Computed values

orthorhombic Al₄NP₂Bi (Pmm2) | N12 (remark: doubtful: it relaxed to a cell whose proportions differ from the given one's by over 8%) | formation energy -0.2 eV/atom
tetragonal HgSn₄SeTe₄ (I4mm) | r2SCAN | formation energy -0.2 eV/atom
orthorhombic WMoGe₂Si₂ (Amm2) | PBEsol | formation energy -0.3 eV/atom
tetragonal AgCdAsS₄ (I-4) | r2SCAN | formation energy -0.3 eV/atom
tetragonal WPtAl (P4/nmm) | SCAN+rVV10 (remark: doubtful: it includes the strain energy of another functional's geometry) | formation energy -0.4 eV/atom
rhombohedral ordered Sn₀.₁₈₇₅Si₀.₃₁₂₅Ge₀.₅ (R3m) | LDA (remark: doubtful: it includes the strain energy of another functional's geometry) | formation energy 0.1 eV/atom
Hf2CAs (P63/mmc) | PBEsol | formation energy -1.0 eV/atom
spinel MgGa2O4 (Fd-3m) | PBEsol | formation energy -2.2 eV/atom
orthorhombic CuSi₂P₃ (Imm2) | SOGGA | formation energy -0.2 eV/atom
tetragonal Hg₂BC₂ (I4/mmm) | PET-OMat-S (machine-learned potential) | formation energy 1.3 eV/atom
tetragonal MgNb₂Rh₃ (P4/mmm) | LDA (remark: doubtful: it includes the strain energy of another functional's geometry) | formation energy -0.4 eV/atom
cubic IrPdCuGa (F-43m) | PBEsol | formation energy -0.3 eV/atom
In3GaAs2Sb2 (Pmm2) | PET-OMAD-S (machine-learned potential) | formation energy -0.1 eV/atom
trigonal CaMg₂P₂ (P-3m1) | LDA (remark: doubtful: it includes the strain energy of another functional's geometry) | formation energy -1.0 eV/atom
Ti2TaNbC4 (P4mm) | r2SCAN+SOC | formation energy -0.9 eV/atom
tetragonal ZrAsP (P4/nmm) | LDA | formation energy -1.0 eV/atom
rhombohedral CdMn₂TiO₆ (R3) | HSE06 | formation energy -2.1 eV/atom
tetragonal Y₃Ru₂Ni (P4/mmm) | r2SCAN+rVV10 | formation energy -0.4 eV/atom
trigonal BaCaAg₂Zn₂ (P-3m1) | optB88-vdW | formation energy -0.3 eV/atom
HgZnSSe (P63mc) | r2SCAN | formation energy -0.6 eV/atom
tetragonal ordered Ba₀.₂₅Ca₀.₇₅S (P4/mmm) | SevenNet-l3i5+D3(BJ) (machine-learned potential) | formation energy -2.2 eV/atom
tetragonal MgSc₃Cu₂ (P4/mmm) | PET-MAD-S 1.6 (machine-learned potential) | formation energy -0.2 eV/atom
rhombohedral Na₂LiAu₃C₆ (R32) | SevenNet-l3i5+D3(BJ) (machine-learned potential) | formation energy 0.3 eV/atom
trigonal Sr₂PbS₃ (P-3m1) | HSE06 (remark: doubtful: it includes the strain energy of another functional's geometry) | formation energy -1.7 eV/atom
YBr2Cl (P1) | rVV10 | formation energy -2.3 eV/atom
rhombohedral Y₂GeS (R-3m) | PBEsol | formation energy -1.6 eV/atom
tetragonal YFe₂SiP (I4mm) | RPA@r2SCAN | formation energy -0.8 eV/atom
rhombohedral CaMgAsCl (R-3m) | PET-OMAD-S+D3(BJ) (machine-learned potential) | formation energy -1.5 eV/atom
orthorhombic YTaN₂O (Pmc2₁) | PBEsol | formation energy -2.0 eV/atom
monoclinic Sr₄Te₂BrCl₃ (Cm) | r2SCAN+D3(BJ) | formation energy -2.5 eV/atom
monoclinic La₂YScO₈ (Cm) | HSE06 | formation energy -2.9 eV/atom
CuAuAgIn (P42/mmc) | r2SCAN+SOC | formation energy -0.1 eV/atom